With DFT-r2SCAN, we obtain for R3m-structured InGaZnO$_4$ with 7.7×10²⁰ Sc atoms per cubic centimeter in place of 6.25% of its In atoms (crystal with Ga and Zn in separate layers, periodic array of neutral dopants, at the undoped r2SCAN lattice, site symmetry 3m) (remark: not checked against measurements) a mean nearest-neighbor distance of Sc of 2.149 Å, a shortest nearest-neighbor distance of Sc of 2.142 Å, a longest nearest-neighbor distance of Sc of 2.156 Å, a displacement of Sc from the lattice site of 0.02 Å and a mean nearest-neighbor distance of the replaced atom in the undoped host of 2.188 Å.